| crystal | symmetry | case | theory | remark | result |
|---|---|---|---|---|---|
| Zn3HgS4 | P6_3mc | - | DFT-r2SCAN | - | calculated band gap 1.7 eV |
| Ti4NbAl5 | Cm | Pb substituting for Al (next to 6 Al, 2 Nb and 4 Ti), 1 in 15 | r²SCAN+rVV10 | doubtful: it includes the strain energy of another functional's geometry | substitution energy 1.4 eV |
| Mn6Ga5 | P6_3/mmc | neutral vacancy on the Ga sublattice (V(Ga)) (next to 2 Ga and 6 Mn), supercell size: 44 atoms | DFT-r2SCAN | - | mean outward shift of the defect site's first shell of neighbours -0.067 Å; largest shift of a host atom 0.101 Å |
| W2CoPt5 | Amm2 | - | MACE-MPA-0 (machine-learned potential) | - | volume 15 Å³/atom |
| (110) TlInF3 surface | C2/m | 16.7 Å thick film | DFT-PBEsol | - | ionization potential 5.8 eV |
| TaIr | Pmma | - | r²SCAN+D3(BJ)-ATM | - | density of states within about 0.4 eV of the Fermi level 0.725 states/eV per atom |
| MgAuSb | F-43m | (110) surface, 6.8 Å film | DFT-HSE06 | - | density of states within about 0.2 eV of the Fermi level 0.213 states/eV per atom |
| (11-20) Rh3Zn2Sb surface | P-3m1 | 6.5 Å thick film | SCAN+rVV10 | - | work function 4.9 eV |
| InAl4P4As | R3m | - | DFT-r2SCAN | - | electron effective mass 0.34 m_e |
| Cd4TeSe2S | Pm | - | DFT-PBEsol | - | volume 29 Å³/atom |
| (11-20) CoNi surface | P-6m2 | 4.9 Å thick film | DFT-PBEsol | - | magnetic moment 1.3 μB/atom |
| TaMoSiC3 | P3m1 | - | HSE12s | - | density of states within about 0.4 eV of the Fermi level 0.352 states/eV per atom |
| Sn3TeSe8 | - | two-dimensional structure | DFT (LDA) | - | ionization potential 5.7 eV |
| HfVGa | P4/nmm | (100) surface, 5.5 Å film | DFT-r2SCAN | - | mean distance to the nearest neighbour 2.578 Å; distance between the film's outermost nuclei 3.789 Å; shortest distance between two atoms 2.434 Å |
| Fe3Pd5 | Cmmm | neutral vacancy on the Fe sublattice (V(Fe)) (next to 2 Fe and 10 Pd), supercell size: 32 atoms | SOGGA | - | density of states within about 0.4 eV of the Fermi level 0.904 states/eV per atom; spin polarisation near the Fermi level -56.89 %; net spin moment of the cell 41.11 μB; largest spin moment on one atom 3.165 μB |
| MgScCu2 | Fm-3m | (110) surface, 6.7 Å film | optB88-vdW | doubtful: it includes the strain energy of another functional's geometry | surface energy 1.5 J/m2 |